Formula & Case & Functional & Remark & In 3d XPS binding energy shift vs. the mean over In atoms in the defect-free film [eV] \\
\hline
non-crystalline InGaZnO4 & In atom (neighbours O at 2.12, 2.14, 2.20 and 2.25 Å; H at 1.87 Å; nearest metal Zn at 2.98 Å; 1.87 Å from the defect) at an O vacancy holding one H (charge +1; as H on metal; the missing O was bonded to 2 In and 2 Zn; nearest metals In at 2.0 Å, Zn at 2.2 Å, Zn at 2.2 Å, In at 2.6 Å and Zn at 3.2 Å) & LAK ΔSCF on r2SCAN geometries & not checked against measurements; a learned potential made the glass; without the cell's charged background, about 0.2 eV higher per unit of positive charge & 0.64 \\